HSE06 run on rock-salt magnesium oxide, Va_O-Ga_Mg (remark: shallow levels aren't counted) finished: maximum stable defect charge q = 3 e, lower limit of the stable charge-state range = -1 e
HSE06 run on beta-silicon nitride (No. 176), point defect Zr_Si (remark: shallow levels aren't counted) finished: maximum stable defect charge q = 0 e
HSE06 run on tetragonal rutile tin dioxide, Zn_Sn-Zn_Sn (remark: the host may rearrange around Zn_Sn–Zn_Sn(+2); shallow levels aren't counted) finished: maximum stable defect charge q = 2 e
HSE06 run on beta-Ga2O3 (C2/m), Be on Ga's site next to interstitial Li (remark: shallow levels aren't counted) finished: maximum stable defect charge q = 1 e, lower limit of the stable charge-state range = 0 e
HSE06 run on 4H-SiC (P63mc), Al on Si's site next to interstitial F (remark: shallow levels aren't counted) finished: maximum stable defect charge q = 0 e, lower limit of the stable charge-state range = -2 e
HSE06 run on IGZO (InGaZnO4) (No. 10), Zn_Ga-Sn_Ga, ordered alloy structure (remark: shallow levels aren't counted) finished: maximum stable defect charge q = 1 e, lower limit of the stable charge-state range = 0 e
HSE06 run on wurtzite ZnO (P63mc), Sn on Zn's site (remark: shallow levels aren't counted) finished: maximum stable defect charge q = 2 e, lower limit of the stable charge-state range = 1 e
HSE06 run on HfZrO4 (Pc), Si on Hf's site next to a vacancy of Zr, an ordered alloy (remark: Si_Hf–v_Zr(0) can rearrange into a lower defect; the host may rearrange around Si_Hf–v_Zr(0); Si_Hf–v_Zr can rearrange into a lower defect; shallow levels aren't counted) finished: maximum stable defect charge q = 0 e
HSE06 run on bixbyite indium oxide (No. 206), W_In-Hf_In (remark: Hf_In–W_In(+4) may not be converged; shallow levels aren't counted) finished: maximum stable defect charge q = 4 e
HSE06 run on monoclinic HfO2 (P21/c), In on Hf's site next to interstitial H (remark: shallow levels aren't counted) finished: maximum stable defect charge q = 1 e, lower limit of the stable charge-state range = -2 e
HSE06 run on wurtzite gallium nitride (No. 186), Sn_Ga-Cd_Ga (remark: shallow levels aren't counted) finished: maximum stable defect charge q = 1 e, lower limit of the stable charge-state range = 0 e
HSE06 run on molybdenite (molybdenum disulfide) (No. 194), Se_S-Re_Mo (remark: shallow levels aren't counted) finished: maximum stable defect charge q = 1 e, lower limit of the stable charge-state range = -1 e